At the PBEsol on HSE06 geometries level, a Co-for-La substitution (Co_La) in hexagonal lanthanum oxide (charge +3, spin 5/2, about Cs symmetry) (remark: a lower, rearranged state exists; not a gapped ground state in this method) shows a net spin on all the Co atoms of 2.92 electrons, a net spin on all the La atoms of 0.07 electrons and a net spin on all the O atoms of 2.00 electrons. At the DD-PBE0 on HSE06 geometries level, interstitial Co in diamond-cubic Ge (Fd-3m) (at the measured lattice, charge +1, spin 1, about Td symmetry) shows a net spin on all the Co atoms of 1.70 electrons and a net spin on all the Ge atoms of 0.30 electrons.